DFT results

bare cubic TaN(100), distorted, surface Ta atom (bonded to 5 N, and to C of the adsorbate; 0.3 Å below the adsorbate-free surface's top heavy atom; one of 2 alike) beside intact adsorbed Mo(CO)6, coverage 0.65 per nm² | RPBE ΔSCF on r²SCAN+rVV10 geometries (remark: its lab check passed, but had no case like this; the thin slab distorts; the surface is metastable, as it has a lower form; the slab is probably too thin, so it may be 0.4 eV off; its calibration, in a metal, may not carry over) | tantalum 4f7/2 electron binding energy below the Fermi level after calibration against a single experimental peak 23.38 eV
clean Ta(110) surface, surface Ta atom (bonded to H and 10 Ta; level with the adsorbate-free surface's top heavy atom; one of 2 alike) beside reacted EtSH (split into C2H5S (on Ta) and H (on Ta)), adsorbed at an areal density of 0.81/nm² | PBEsol ΔSCF on r²SCAN+rVV10 geometries (remark: its lab check passed, but had no case like this; other products may be lower) | tantalum 4f7/2 electron binding energy below the Fermi level after calibration against a single experimental peak 22.01 eV | tantalum 4f7/2 core-electron binding energy shift (ΔCEBE) from the same level in the substrate 0.44 eV
bare CoSi2(111), ending in a Si-Co-Si trilayer, Ta atom (in C8H24N4Ta; bonded to 4 N, and to Co and Si of the surface) of reacted Ta(NMe2)5 (split into C8H24N4Ta (on Co and Si) and C2H6N (on Si)), coverage 0.91 per nm² | RPBE ΔSCF on r²SCAN+rVV10 geometries (remark: its lab check passed, but had no case like this; its calibration, in a metal, may not carry over; other products may be lower; less sure for a transition metal in a compound) | tantalum 4f7/2 electron binding energy below the Fermi level after calibration against a single experimental peak 23.97 eV
gaseous (tert-butylimido)tris(dimethylamido)tantalum (Ta(NtBu)(NMe2)3), Ta atom (bonded to 4 N), isolated molecule | r²SCAN ΔSCF on r²SCAN+rVV10 geometries (remark: its lab check passed, but lacked some of these elements; its calibration, in a metal, may not carry over; less sure for a transition metal in a compound) | Ta 4f7/2 XPS binding energy on the vacuum scale with single-line experimental calibration 29.01 eV
amorphous SiO2 with 4.1 Si-CH3 per nm², Ta atom (bonded to 5 Cl, and to O of the surface) of intact adsorbed TaCl5, coverage 0.69 per nm² | PBEsol ΔSCF on r²SCAN+rVV10 geometries (remark: its lab check passed, but had no case like this; one small patch, and a learned potential made the glass; its calibration, in a metal, may not carry over; less sure for a transition metal in a compound) | Ta 4f7/2 XPS binding energy referred to the vacuum level of the surface before adsorption and calibrated to a single measured peak 31.78 eV